Calculated properties

a W0.25Mo0.75Se2/ZrS2 van der Waals heterostructure was studied in HSE06 with r2SCAN's spin-orbit shift, where its calculated band gap Eg of ZrS2 equals 1.98 eV and its calculated band gap Eg of W0.25Mo0.75Se2 equals 1.78 eV. Within r2SCAN+rVV10, bilayer Sb4Te3Se3 (remark: this method failed a lab check: work of separation) is found to have a work of adhesion (Wad) of 0.306 J/m^2.